Computed values

amorphous In-Ga-Zn oxide (In:Ga:Zn = 2:1:1), O atom (bonded to 3 In; 3.07 Å from the defect) at an O vacancy holding two H (charge 0; as two H on metals; the missing O was bonded to 4 In; nearest metals In at 1.9 Å, In at 2.4 Å, In at 2.6 Å, In at 3.5 Å and In at 3.6 Å)
functional: LAK on r²SCAN geometries
remark: such values missed their lab check; a learned potential made the glass; includes a lasting rearrangement of the glass
¹⁷O QCC (C_Q): 3.99 MHz

amorphous InGaZnO4 generated with a cooling rate of 3 K/ps, O atom (bonded to 2 In and 1 Ga; 3.89 Å from the defect) at an O vacancy holding one H (charge +1; as H on metal; the missing O was bonded to 1 In and 2 Ga; nearest metals Ga at 1.5 Å, Ga at 2.0 Å, In at 2.5 Å, In at 3.2 Å and Ga at 3.6 Å)
functional: HSE06 on r²SCAN geometries
remark: such values missed their lab check; a learned potential made the glass; includes a lasting rearrangement of the glass
¹⁷O QCC (C_Q): 5.01 MHz

amorphous In-Ga-Zn oxide (In:Ga:Zn = 10:1:1), O atom (bonded to 4 In; to 3 In and 1 Zn without the defect; 2.72 Å from the defect) at interstitial H (charge -1; as a hydroxyl; nearest metals In at 2.6 Å, Ga at 2.6 Å, Ga at 2.8 Å, In at 2.8 Å and In at 3.1 Å)
functional: HSE06 on r²SCAN geometries
remark: such values missed their lab check; a learned potential made the glass; it may ionize in a larger cell; metals trap two of the electrons, and in HSE06 such forms are almost never as stable as charge +1; includes a lasting rearrangement of the glass
¹⁷O QCC (C_Q): 3.19 MHz

amorphous In-Ga-Zn oxide (In:Ga:Zn = 2:2:1), O atom (bonded to 2 In and 1 Ga at 1.80 to 2.15 Å), defect-free, quenched sample 6
functional: r²SCAN with semicore states
remark: such values missed their lab check; a learned potential made the glass
¹⁷O QCC (C_Q): 5.27 MHz